## loss of one F atom from adsorbed AlFI2 to the Al/Rh-terminated RhAl(110) surface, leaving AlI2* and F*
harmonic transition-state theory on optB88-vdW//rev-vdW-DF2 results
remark: the same calculation in rev-vdW-DF2 missed its lab check on barriers; a bond is so stretched that an adsorbate may be little more than its pieces; only an estimate, as no saddle converged
log₁₀ of the forward rate constant kf (s⁻¹) at 200 °C: -0.1
log₁₀ of the forward rate constant kf (s⁻¹) at 300 °C: 2.1
log₁₀ of the forward rate constant kf (s⁻¹) at 400 °C: 3.6

## surface reaction C2H5_ads → CH3_ads + CH2_ads over Ni(111)
harmonic transition-state theory on rev-vdW-DF2 results
remark: this method missed its lab check on barriers
log₁₀ of the forward rate constant kf (s⁻¹) at 200 °C: 4.1
log₁₀ of the forward rate constant kf (s⁻¹) at 300 °C: 5.8
log₁₀ of the forward rate constant kf (s⁻¹) at 400 °C: 7.0
log₁₀(k_−1/s⁻¹), reverse step, per site with θ = 1 for each reacting adsorbate, T = 300 °C: 5.2

## elementary step SiHCl2* + * → SiCl2* + H* on CoSi2(111) with Si termination
harmonic transition-state theory on optB88-vdW//rev-vdW-DF2 results
remark: the same calculation in rev-vdW-DF2 missed its lab check on barriers
log₁₀ of the forward rate constant kf (s⁻¹) at 200 °C: 8.5
log₁₀ of the forward rate constant kf (s⁻¹) at 300 °C: 9.2
log₁₀ of the forward rate constant kf (s⁻¹) at 400 °C: 9.7
log₁₀(k_−1/s⁻¹), reverse step, per site with θ = 1 for each reacting adsorbate, T = 300 °C: 8.2

## MoO2F2* → MoO2F* + F* on Mo(110) precovered with 10.7 H/nm², 1.12 nm² cell
harmonic transition-state theory on rev-vdW-DF2 results
remark: this method missed its lab check on clean surfaces' barriers; may be too fast, as any rise to the separated fragments isn't counted
log₁₀ of the forward rate constant kf (s⁻¹) at 200 °C: 8.5
log₁₀ of the forward rate constant kf (s⁻¹) at 300 °C: 9.3
log₁₀ of the forward rate constant kf (s⁻¹) at 400 °C: 9.9
log10(reaction probability per collision from the gas) at 300 °C, site blocking by the layer ignored: 0.0

## elementary step SiCl3F* + * → SiCl3* + F* on NiSi2(111) with Si termination
harmonic transition-state theory on optB88-vdW//rev-vdW-DF2 results
remark: the same calculation in rev-vdW-DF2 missed its lab check on barriers; only an estimate, as no saddle converged
log₁₀ of the forward rate constant kf (s⁻¹) at 200 °C: 3.6
log₁₀ of the forward rate constant kf (s⁻¹) at 300 °C: 5.1
log₁₀ of the forward rate constant kf (s⁻¹) at 400 °C: 6.1
log₁₀(k_−1/s⁻¹), reverse step, per site with θ = 1 for each reacting adsorbate, T = 300 °C: -2.0
log₁₀ of the surface reaction probability per collision from the gas phase at 300 °C: -7.0

## conversion of adsorbed H2O and adsorbed fluorine into adsorbed HF and adsorbed OH on Ru(0001)
harmonic transition-state theory on rev-vdW-DF2 results
remark: this method missed its lab check on barriers; a lower minimum lies just before the saddle
200 °C forward rate constant per site at unit coverages, log10(k/s⁻¹): 10.1
300 °C forward rate constant per site at unit coverages, log10(k/s⁻¹): 10.5
400 °C forward rate constant per site at unit coverages, log10(k/s⁻¹): 10.9

## the reaction Al(CH3CH(CH3)O)Cl2* → Al(CH3CH(CH3)O)Cl* + Cl* on Al-terminated γ-TiAl(110)
harmonic transition-state theory on RPBE//rev-vdW-DF2 results
log₁₀ of the forward rate constant kf (s⁻¹) at 200 °C: 9.9
log₁₀ of the forward rate constant kf (s⁻¹) at 300 °C: 10.5
log₁₀ of the forward rate constant kf (s⁻¹) at 400 °C: 10.8
log₁₀(k_−1/s⁻¹), reverse step, per site with θ = 1 for each reacting adsorbate, T = 300 °C: 11.9
log₁₀ of the surface reaction probability per collision from the gas phase at 300 °C: 0.0

## the reaction Rh(CH2CHCH2)(CO)2* + H* → Rh(CO)2* + CH3CHCH2* on Rh(111)
harmonic transition-state theory on r2SCAN+rVV10//rev-vdW-DF2 results
remark: the same calculation in rev-vdW-DF2 missed its lab check on barriers; DFT didn't follow the whole path; the slab's lower magnetic state isn't used
200 °C forward rate constant per site at unit coverages, log10(k/s⁻¹): 1.1
300 °C forward rate constant per site at unit coverages, log10(k/s⁻¹): 3.2
400 °C forward rate constant per site at unit coverages, log10(k/s⁻¹): 4.6
log₁₀(k_−1/s⁻¹), reverse step, per site with θ = 1 for each reacting adsorbate, T = 300 °C: 5.2

## CNH* → NH* + C* on Ir(111)
harmonic transition-state theory on RPBE//rev-vdW-DF2 results
log₁₀ of the forward rate constant kf (s⁻¹) at 200 °C: -12.0
log₁₀ of the forward rate constant kf (s⁻¹) at 300 °C: -8.0
log₁₀ of the forward rate constant kf (s⁻¹) at 400 °C: -5.2
log₁₀(k_−1/s⁻¹), reverse step, per site with θ = 1 for each reacting adsorbate, T = 300 °C: -4.8

## dissociation of adsorbed CH3CH(CH2)NC(CH3)NCH(CH3)CH3 into adsorbed CH3CH(CH)NC(CH3)NCH(CH3)CH3 and H on Co(0001)
harmonic transition-state theory on rev-vdW-DF2 results
remark: this method missed its lab check on barriers
log₁₀ of the forward rate constant kf (s⁻¹) at 200 °C: 8.9
log₁₀ of the forward rate constant kf (s⁻¹) at 300 °C: 9.7
log₁₀ of the forward rate constant kf (s⁻¹) at 400 °C: 10.3
log₁₀(k_−1/s⁻¹), reverse step, per site with θ = 1 for each reacting adsorbate, T = 300 °C: 7.8

## conversion of the SiCl2OC(CH3)(CHC(CH3)(O)) adsorbate to acetylacetonate and SiCl2 adspecies at the Si-terminated (011) face of IrSi (Miller indices for a unit cell with b < a < c), acac: acetylacetonate
harmonic transition-state theory on r2SCAN+rVV10//rev-vdW-DF2 results
remark: the same calculation in rev-vdW-DF2 missed its lab check on barriers
log₁₀ of the forward rate constant kf (s⁻¹) at 200 °C: 4.6
log₁₀ of the forward rate constant kf (s⁻¹) at 300 °C: 6.1
log₁₀ of the forward rate constant kf (s⁻¹) at 400 °C: 7.1
log₁₀(k_−1/s⁻¹), reverse step, per site with θ = 1 for each reacting adsorbate, T = 300 °C: 3.4

## the reaction CH3CCHC(CH2)O* → CH3CCHCCH2* + O* on Co/Si-terminated CoSi(100)
harmonic transition-state theory on r2SCAN+rVV10//rev-vdW-DF2 results
remark: the same calculation in rev-vdW-DF2 missed its lab check on barriers; the slab's lower magnetic state isn't used
log₁₀ of the forward rate constant kf (s⁻¹) at 200 °C: 4.1
log₁₀ of the forward rate constant kf (s⁻¹) at 300 °C: 5.6
log₁₀ of the forward rate constant kf (s⁻¹) at 400 °C: 6.6
log₁₀(k_−1/s⁻¹), reverse step, per site with θ = 1 for each reacting adsorbate, T = 300 °C: -0.6

## dissociation of cyclo[CH2CH2CH2CH2CHCH]* into cyclo[CH2CH2CH2CHCHCH]* and H* on Si-terminated C54-TiSi2(111)
harmonic transition-state theory on r2SCAN+rVV10//rev-vdW-DF2 results
remark: the same calculation in rev-vdW-DF2 missed its lab check on barriers
log₁₀ of the forward rate constant kf (s⁻¹) at 200 °C: 3.0
log₁₀ of the forward rate constant kf (s⁻¹) at 300 °C: 5.0
log₁₀ of the forward rate constant kf (s⁻¹) at 400 °C: 6.3
log₁₀(k_−1/s⁻¹), reverse step, per site with θ = 1 for each reacting adsorbate, T = 300 °C: 7.1
log₁₀ of the surface reaction probability per collision from the gas phase at 300 °C: -5.4

## elementary step AlH2F* + * → AlH2* + F* on Al3Ta(110) with Al termination
harmonic transition-state theory on RPBE//rev-vdW-DF2 results
log₁₀ of the forward rate constant kf (s⁻¹) at 200 °C: 6.9
log₁₀ of the forward rate constant kf (s⁻¹) at 300 °C: 7.9
log₁₀ of the forward rate constant kf (s⁻¹) at 400 °C: 8.7
log₁₀(k_−1/s⁻¹), reverse step, per site with θ = 1 for each reacting adsorbate, T = 300 °C: 12.7
log₁₀ of the surface reaction probability per collision from the gas phase at 300 °C: 0.0

## loss of one H atom from adsorbed AlHCl to the Al/Sc-terminated Al3Sc(111) surface, leaving AlCl* and H*
harmonic transition-state theory on r2SCAN+rVV10//rev-vdW-DF2 results
remark: the same calculation in rev-vdW-DF2 missed its lab check on barriers
log₁₀ of the forward rate constant kf (s⁻¹) at 200 °C: 10.0
log₁₀ of the forward rate constant kf (s⁻¹) at 300 °C: 10.6
log₁₀ of the forward rate constant kf (s⁻¹) at 400 °C: 11.0
log₁₀(k_−1/s⁻¹), reverse step, per site with θ = 1 for each reacting adsorbate, T = 300 °C: 8.1

## dissociation of adsorbed CH3CH2CH2C into CH3CH2CHC* and H* on Si-terminated t-WSi2(112) (tetragonal)
harmonic transition-state theory on r2SCAN+rVV10//rev-vdW-DF2 results
remark: the same calculation in rev-vdW-DF2 missed its lab check on barriers
log₁₀ of the forward rate constant kf (s⁻¹) at 200 °C: 2.3
log₁₀ of the forward rate constant kf (s⁻¹) at 300 °C: 4.2
log₁₀ of the forward rate constant kf (s⁻¹) at 400 °C: 5.6
log₁₀(k_−1/s⁻¹), reverse step, per site with θ = 1 for each reacting adsorbate, T = 300 °C: 3.8

## elementary step Al(C2H5)2F* + * → Al(C2H5)2* + F* on RuAl(100) with Al termination
harmonic transition-state theory on optB88-vdW//rev-vdW-DF2 results
remark: the same calculation in rev-vdW-DF2 missed its lab check on barriers
log₁₀ of the forward rate constant kf (s⁻¹) at 200 °C: 3.3
log₁₀ of the forward rate constant kf (s⁻¹) at 300 °C: 5.1
log₁₀ of the forward rate constant kf (s⁻¹) at 400 °C: 6.3
log₁₀(k_−1/s⁻¹), reverse step, per site with θ = 1 for each reacting adsorbate, T = 300 °C: 10.9
log₁₀ of the surface reaction probability per collision from the gas phase at 300 °C: 0.0

## the reaction Ni(dmap)* + H* → Ni* + Hdmap* on Ni/Si-terminated NiSi(111), Hdmap: 1-dimethylamino-2-propanol, dmap: 1-dimethylamino-2-propoxide
harmonic transition-state theory on optB88-vdW//rev-vdW-DF2 results
remark: the same calculation in rev-vdW-DF2 missed its lab check on barriers; the saddle is only one stage's, and another may be higher; a much lower path may exist; DFT didn't follow the whole path
200 °C forward rate constant per site at unit coverages, log10(k/s⁻¹): -12.4
300 °C forward rate constant per site at unit coverages, log10(k/s⁻¹): -7.8
400 °C forward rate constant per site at unit coverages, log10(k/s⁻¹): -4.6
log₁₀(k_−1/s⁻¹), reverse step, per site with θ = 1 for each reacting adsorbate, T = 300 °C: 7.9

## reaction Al(acac)I2* → AlI2* + acac* on Al-terminated θ-CuAl2(001), acac: acetylacetonate
harmonic transition-state theory on optB88-vdW//rev-vdW-DF2 results
remark: the same calculation in rev-vdW-DF2 missed its lab check on barriers; an adsorbate has partly split; DFT didn't follow the whole path
log₁₀ of the forward rate constant kf (s⁻¹) at 200 °C: 2.4
log₁₀ of the forward rate constant kf (s⁻¹) at 300 °C: 4.3
log₁₀ of the forward rate constant kf (s⁻¹) at 400 °C: 5.7

## reaction Zn(C2H5)(dmap)* → Zn(dmap)* + C2H5* on Cu(111), dmap: 1-dimethylamino-2-propoxide
harmonic transition-state theory on optB88-vdW//rev-vdW-DF2 results
remark: the same calculation in rev-vdW-DF2 missed its lab check on barriers
log₁₀ of the forward rate constant kf (s⁻¹) at 200 °C: 7.4
log₁₀ of the forward rate constant kf (s⁻¹) at 300 °C: 8.2
log₁₀ of the forward rate constant kf (s⁻¹) at 400 °C: 8.7
log₁₀(k_−1/s⁻¹), reverse step, per site with θ = 1 for each reacting adsorbate, T = 300 °C: 9.2
log₁₀ of the surface reaction probability per collision from the gas phase at 300 °C: 0.0

## reaction Mo((CH3)3CN)2(N(CH3)2)2* → Mo((CH3)3CN)2(CH3NCH2)(N(CH3)2)* + H* on Si-terminated tetragonal MoSi2(112)
harmonic transition-state theory on r2SCAN+rVV10//rev-vdW-DF2 results
remark: the same calculation in rev-vdW-DF2 missed its lab check on barriers; the surface itself rearranges; the barrier may be far too high, as the path may not begin at the reactant's lowest pose
log₁₀ of the forward rate constant kf (s⁻¹) at 200 °C: -3.3
log₁₀ of the forward rate constant kf (s⁻¹) at 300 °C: -0.8
log₁₀ of the forward rate constant kf (s⁻¹) at 400 °C: 1.0
log₁₀(k_−1/s⁻¹), reverse step, per site with θ = 1 for each reacting adsorbate, T = 300 °C: -1.9
log₁₀ of the surface reaction probability per collision from the gas phase at 300 °C: 0.0

## Al(Me-amd)(C2H5)2* → Al(Me-amd)(C2H5)* + C2H5* on the Al/Ir-terminated IrAl(110) surface, Me-amd: N,N'-dimethylacetamidinate
harmonic transition-state theory on RPBE//rev-vdW-DF2 results
log₁₀ of the forward rate constant kf (s⁻¹) at 200 °C: 13.0
log₁₀ of the forward rate constant kf (s⁻¹) at 300 °C: 13.1
log₁₀ of the forward rate constant kf (s⁻¹) at 400 °C: 13.1
log₁₀(k_−1/s⁻¹), reverse step, per site with θ = 1 for each reacting adsorbate, T = 300 °C: 8.2
log₁₀ of the surface reaction probability per collision from the gas phase at 300 °C: -9.6

## reaction Ti(Cp)* → Ti(cyclo[CCHCHCHCH])* + H* on N/Ti-terminated TiN(100)
harmonic transition-state theory on r2SCAN+rVV10//rev-vdW-DF2 results
remark: the same calculation in rev-vdW-DF2 missed its lab check on barriers
log₁₀ of the forward rate constant kf (s⁻¹) at 200 °C: -1.7
log₁₀ of the forward rate constant kf (s⁻¹) at 300 °C: 0.7
log₁₀ of the forward rate constant kf (s⁻¹) at 400 °C: 2.4
log₁₀(k_−1/s⁻¹), reverse step, per site with θ = 1 for each reacting adsorbate, T = 300 °C: 6.4

## bond cleavage in SiH2N(CH3)2* yielding N(CH3)2* and SiH2* on the Sc/Si-terminated (010) facet of ScSi (axes chosen so that c < a < b)
harmonic transition-state theory on rev-vdW-DF2 results
remark: this method missed its lab check on barriers; the program warned about an electronic state; no saddle, as the path falls straight to the products
log₁₀ of the forward rate constant kf (s⁻¹) at 200 °C: 11.2
log₁₀ of the forward rate constant kf (s⁻¹) at 300 °C: 11.5
log₁₀ of the forward rate constant kf (s⁻¹) at 400 °C: 11.6
log₁₀(k_−1/s⁻¹), reverse step, per site with θ = 1 for each reacting adsorbate, T = 300 °C: 8.8

## the reaction Ti(N(CH3)2)* → Ti(CH3NCH2)* + H* on Al-terminated Al3Ti(110)
harmonic transition-state theory on RPBE//rev-vdW-DF2 results
remark: the program warned about an electronic state; the barrier may be too low, as DFT didn't follow the whole path
log₁₀ of the forward rate constant kf (s⁻¹) at 200 °C: 7.2
log₁₀ of the forward rate constant kf (s⁻¹) at 300 °C: 8.2
log₁₀ of the forward rate constant kf (s⁻¹) at 400 °C: 8.8

## reaction H2* → 2 H* on Si-terminated TiSi(210) (axes b < c < a)
harmonic transition-state theory on RPBE//rev-vdW-DF2 results
log₁₀ of the forward rate constant kf (s⁻¹) at 200 °C: 6.7
log₁₀ of the forward rate constant kf (s⁻¹) at 300 °C: 7.8
log₁₀ of the forward rate constant kf (s⁻¹) at 400 °C: 8.6
log₁₀(k_−1/s⁻¹), reverse step, per site with θ = 1 for each reacting adsorbate, T = 300 °C: 8.0
log₁₀ of the surface reaction probability per collision from the gas phase at 300 °C: -6.0

## loss of one H atom from adsorbed CHNH to the Hf/N-terminated HfN(100) surface, leaving HCN* and H*
harmonic transition-state theory on r2SCAN+rVV10//rev-vdW-DF2 results
remark: the same calculation in rev-vdW-DF2 missed its lab check on barriers; the program warned about an electronic state
log₁₀ of the forward rate constant kf (s⁻¹) at 200 °C: 0.8
log₁₀ of the forward rate constant kf (s⁻¹) at 300 °C: 3.0
log₁₀ of the forward rate constant kf (s⁻¹) at 400 °C: 4.5
log₁₀(k_−1/s⁻¹), reverse step, per site with θ = 1 for each reacting adsorbate, T = 300 °C: -0.1

## the reaction CH3NH2* → CH2NH2* + H* on Ru/Si-terminated CsCl-type RuSi(110)
harmonic transition-state theory on r2SCAN+rVV10//rev-vdW-DF2 results
remark: the same calculation in rev-vdW-DF2 missed its lab check on barriers
log₁₀ of the forward rate constant kf (s⁻¹) at 200 °C: 0.2
log₁₀ of the forward rate constant kf (s⁻¹) at 300 °C: 2.3
log₁₀ of the forward rate constant kf (s⁻¹) at 400 °C: 3.8
log₁₀(k_−1/s⁻¹), reverse step, per site with θ = 1 for each reacting adsorbate, T = 300 °C: 6.8
log₁₀ of the surface reaction probability per collision from the gas phase at 300 °C: -3.9